Computed values

When a single adatom of Cu on the W(110) substrate capped with one pseudomorphic Ru layer is calculated with DFT-PBEsol (remark: not checked against measurements; the clean slab's structure differs between functionals; the added element's arrangement is assumed), the adatom–surface atom exchange barrier, Eex is 1.013 eV.

When a single Mo adatom on Cu(110) under 3% of biaxial compression is calculated with r2SCAN+rVV10 (remark: not checked against measurements; the adatom is metastable, as it's lower once it enters or rearranges the surface; the adatom is partly embedded, or the surface buckles under it), the adatom–surface atom exchange barrier, Eex is 0.018 eV.

We ran RPBE on the Co monomer on Ta(110) with a quarter of the first-layer atoms replaced by Ir (remark: not checked against measurements; may be too low, as the atom has already sunk at this saddle; the added element's arrangement is assumed) and found that its adatom–surface atom exchange barrier, Eex is 0.625 eV.

When the Co monomer on Al(111) with a quarter of the first-layer atoms replaced by Pd is calculated with r2SCAN+rVV10 (remark: not checked against measurements; the search for paths was incomplete; the adatom is metastable, as it's lower once it enters or rearranges the surface; functionals disagree on its spin; the added element's arrangement is assumed), the adatom–surface atom exchange barrier, Eex is 0.236 eV.